Computed values

Within RPBE//r2SCAN+rVV10, the reaction Al(CH3)* + 2 F* → Al vacancy + AlF2(CH3)(g) at a top Al atom (originally bonded to 2 O and 2 F) on amorphous Al2O3 with 7.2 F/nm² (1.11 nm^2 surface supercell) (remark: not checked against measurements; one patch of a glass that a learned potential made; the surface is metastable, as it has a lower form) is found to have an etch product desorption energy of 1.55 eV.